Compound & System & Functional & Remark & Result \\
\hline
sublimation La2(C5H4Me)4(OiPr)2(s) → La2(C5H4Me)4(OiPr)2(g) & molecular solid in P21/c, primitive cell of 2 formula units, assumed to pack like the corresponding yttrium compound & rev-vdW-DF2 & this method missed its lab check on differences between like compounds; this functional's sublimation energies depend on the pseudopotentials & ΔE_sub (static, no vibrations) 173.2 kJ/mol; Δ_subH at 298 K (approximated by static Δ_subE − 2RT) 168.3 kJ/mol; E(unrelaxed isolated molecule) − E(crystal per molecule) 178.7 kJ/mol; single-molecule energy change on optimisation in vacuo from the solid-state geometry -5.4 kJ/mol \\
the sublimation Ag3(C8H10F3N2)3(s) → Ag3(C8H10F3N2)3(g) (C8H10F3N2 has SMILES CC(C)(C)c1cc(C(F)(F)F)[n-]n1) & molecular crystal, space group P21/c, 4 formula units per primitive cell, an ordered model of a disordered crystal & r2SCAN-D4//rev-vdW-DF2 & the same calculation in rev-vdW-DF2 missed its lab check on differences between like compounds & ΔE_sub (static, no vibrations) 176.6 kJ/mol; Δ_subH at 298 K (approximated by static Δ_subE − 2RT) 171.6 kJ/mol; dispersion component (D4) of the static energy of sublimation 128.2 kJ/mol \\
solid Gd(bipy)(hfac)3 & molecular crystal (hypothetical), prototype: Tb analogue, space group: P1̄, f.u. per primitive cell: 4, disorder: approximated by an ordered model & r2SCAN-D4//rev-vdW-DF2 & the same calculation in rev-vdW-DF2 missed its lab check on differences between like compounds & ΔE_sub (static, no vibrations) 163.0 kJ/mol; Δ_subH at 298 K (approximated by static Δ_subE − 2RT) 158.0 kJ/mol; dispersion component (D4) of the static energy of sublimation 105.6 kJ/mol \\
the sublimation 2 CdBr2(s) → Cd2Br4(g) & layered structure, space group R-3m, 1 formula unit per primitive cell & r2SCAN+rVV10//rev-vdW-DF2 & the same calculation in rev-vdW-DF2 missed its lab check on differences between like compounds; the volume may be wrong, to judge by measurements & ΔE_sub (static, no vibrations) 263.9 kJ/mol; Δ_subH at 298 K 259.1 kJ/mol \\
sublimation Ti2(dmap)2(OiPr)6(s) → Ti2(dmap)2(OiPr)6(g) & molecular crystal (hypothetical), prototype: Zr analogue, space group: P1̄, f.u. per primitive cell: 2, disorder: approximated by an ordered model & r2SCAN+rVV10//rev-vdW-DF2 & the same calculation in rev-vdW-DF2 missed its lab check on differences between like compounds; the molecule's bonding changes as it leaves the crystal & ΔE_sub (static, no vibrations) 152.7 kJ/mol; Δ_subH at 298 K (approximated by static Δ_subE − 2RT) 147.8 kJ/mol \\
sublimation Mg2(hmds)2(C7H12N3)2(s) → Mg2(hmds)2(C7H12N3)2(g) (C7H12N3 has SMILES C1CN=C2[N-]CCCN2C1) & molecular crystal, space group Pbca, 4 formula units per primitive cell, an ordered model of a disordered crystal & rev-vdW-DF2 & this method missed its lab check on differences between like compounds; this functional's sublimation energies depend on the pseudopotentials & ΔE_sub (static, no vibrations) 198.3 kJ/mol; Δ_subH at 298 K (approximated by static Δ_subE − 2RT) 193.3 kJ/mol; E(unrelaxed isolated molecule) − E(crystal per molecule) 206.6 kJ/mol; single-molecule energy change on optimisation in vacuo from the solid-state geometry -8.4 kJ/mol \\
solid-state Au(PCl₃)Cl & molecular crystal, sp. gr. P21/c, Z(primitive) = 4 & r2SCAN+rVV10//rev-vdW-DF2 & the same calculation in rev-vdW-DF2 missed its lab check on differences between like compounds & ΔE_sub (static, no vibrations) 107.4 kJ/mol; Δ_subH at 298 K 102.5 kJ/mol \\
solid La(C17H29)2(BH4) (C17H29 has SMILES CC(C)(C)c1cc(C(C)(C)C)[c-](C(C)(C)C)c1) & molecular crystal, space group C2/c, 2 formula units per primitive cell, hypothetical packing copied from the Dy analogue & r2SCAN+rVV10//rev-vdW-DF2 & the same calculation in rev-vdW-DF2 missed its lab check on differences between like compounds; the molecule's bonding changes as it leaves the crystal & ΔE_sub (static, no vibrations) 151.3 kJ/mol; Δ_subH at 298 K (approximated by static Δ_subE − 2RT) 146.3 kJ/mol \\
solid Gd(C13H28N3)(C5H5)2 (C13H28N3 has SMILES CC(C)N=C([N-]C(C)C)N(C(C)C)C(C)C) & molecular solid in P21/c, primitive cell of 4 formula units, assumed to pack like the corresponding yttrium compound & rev-vdW-DF2 & this method missed its lab check on differences between like compounds; this functional's sublimation energies depend on the pseudopotentials & ΔE_sub (static, no vibrations) 143.4 kJ/mol; Δ_subH at 298 K (approximated by static Δ_subE − 2RT) 138.4 kJ/mol; E(unrelaxed isolated molecule) − E(crystal per molecule) 148.8 kJ/mol; single-molecule energy change on optimisation in vacuo from the solid-state geometry -5.4 kJ/mol \\
solid Ti(C12H21Si)2 (C12H21Si has SMILES Cc1c(C)c([Si](C)(C)C)[c-](C)c1C) & molecular crystal, space group Cmce, 2 formula units per primitive cell & PBE0-D4//rev-vdW-DF2 & the same calculation in rev-vdW-DF2 missed its lab check on differences between like compounds & ΔE_sub (static, no vibrations) 105.6 kJ/mol; Δ_subH at 298 K (approximated by static Δ_subE − 2RT) 100.7 kJ/mol; dispersion component (D4) of the static energy of sublimation 140.1 kJ/mol \\
solid Au(C12H27P)(C6H9) (C12H27P has SMILES CC(C)(C)P(C(C)(C)C)C(C)(C)C, C6H9 has SMILES [C-]#CC(C)(C)C) & molecular crystal, space group Pna21, 4 formula units per primitive cell & PBE0-D4//rev-vdW-DF2 & the same calculation in rev-vdW-DF2 missed its lab check on differences between like compounds & ΔE_sub (static, no vibrations) 127.7 kJ/mol; Δ_subH at 298 K 124.3 kJ/mol; dispersion component (D4) of the static energy of sublimation 132.8 kJ/mol \\
solid Lu(C5Me5)2(allyl) & molecular crystal, space group I-4, 4 formula units per primitive cell & rev-vdW-DF2 & this method missed its lab check on differences between like compounds; this functional's sublimation energies depend on the pseudopotentials & ΔE_sub (static, no vibrations) 129.4 kJ/mol; Δ_subH at 298 K (approximated by static Δ_subE − 2RT) 124.4 kJ/mol; E(unrelaxed isolated molecule) − E(crystal per molecule) 133.7 kJ/mol; single-molecule energy change on optimisation in vacuo from the solid-state geometry -4.3 kJ/mol \\
solid-to-gas transition 2 BiBr₃ → Bi₂Br₆ & layered C2/m structure, 2 f.u. per primitive cell & PBE0-D4//rev-vdW-DF2 & the same calculation in rev-vdW-DF2 missed its lab check on differences between like compounds & ΔE_sub (static, no vibrations) 223.8 kJ/mol; Δ_subH at 298 K 219.1 kJ/mol \\
the sublimation 1/2 Al2(C4H11OSi)2(CH2SiMe3)4(s) → AlC12H33OSi3(g) (C4H11OSi has SMILES C[Si](C)(C)C[O-], CH2SiMe3 has SMILES C[Si](C)(C)[CH2-]) & molecular crystal, space group P-1, 2 formula units per primitive cell, hypothetical packing copied from the Ga analogue & PBE0-D4//rev-vdW-DF2 & the same calculation in rev-vdW-DF2 missed its lab check on differences between like compounds & ΔE_sub (static, no vibrations) 199.8 kJ/mol; Δ_subH at 298 K 194.2 kJ/mol \\
solid Sc(C8H13O3)3 (C8H13O3 has SMILES CC([O-])=CC(=O)OC(C)(C)C) & molecular solid in P21/c, primitive cell of 4 formula units, assumed to pack like the corresponding iron compound & rev-vdW-DF2 & this method missed its lab check on differences between like compounds; this functional's sublimation energies depend on the pseudopotentials & ΔE_sub (static, no vibrations) 161.3 kJ/mol; Δ_subH at 298 K (approximated by static Δ_subE − 2RT) 156.3 kJ/mol; E(unrelaxed isolated molecule) − E(crystal per molecule) 170.8 kJ/mol; single-molecule energy change on optimisation in vacuo from the solid-state geometry -9.5 kJ/mol \\
La(iPr-guan)3 crystal & molecular solid in C2/c, primitive cell of 4 formula units, assumed to pack like the corresponding neodymium compound & r2SCAN-D4//rev-vdW-DF2 & the same calculation in rev-vdW-DF2 missed its lab check on differences between like compounds & ΔE_sub (static, no vibrations) 136.1 kJ/mol; Δ_subH at 298 K (approximated by static Δ_subE − 2RT) 131.1 kJ/mol; dispersion component (D4) of the static energy of sublimation 103.1 kJ/mol \\